First-principles data

formula & space group & system & functional & result \\
\hline
InSbSe$_3$ & - & 2D slab & SevenNet-l3i5 (machine-learned potential) & lowest optical phonon at the zone centre (negative if imaginary) 11.94 cm⁻¹ \\
monoclinic Cu$_2$InO$_4$Y & #12 & - & PBEsol & volume 14.4 Å³/atom \\
GeSn3O4 & P4mm & on the lattice of CdSn3O4 & rVV10 & mean distance to the nearest neighbour 2.251 Å; mean distance from the Ge site to its 4 nearest neighbours 2.191 Å \\
trigonal Ga$_3$InSSe$_3$ & #156 & +2.25% biaxial strain in the (0001) plane & PET-OMAD-S+D3(BJ) (machine-learned potential) & energy relative to the unstrained cell 7.665 meV/atom; mean in-plane stress, positive in tension 2.283 GPa \\